Computed values

At the DFT-r2SCAN level, O vacancy with added F near the amorphous HfO₂/amorphous InGaZn₄O₇ interface (0.6 Å from interface 1 on the amorphous InGaZn₄O₇ side) (remark: one site in one model; a nearby site is lower; a lower state of another sort isn't counted; includes a wider rearrangement of the stack; a lower structure may be missing; not checked against measurements) shows a F binding energy relative to interstitial F 6.1 Å into a-InGaZn₄O₇, positive if bound, EF at the VBM of a-InGaZn₄O₇ of 1.84 eV, an Eb(F) referenced to F interstitial 6.1 Å inside a-InGaZn₄O₇, bound > 0, EF = midgap of a-InGaZn₄O₇ of 1.84 eV and a binding energy of F relative to interstitial F at 6.1 Å into the amorphous InGaZn₄O₇, positive for bound, EF at the a-InGaZn₄O₇ CBM of 1.84 eV.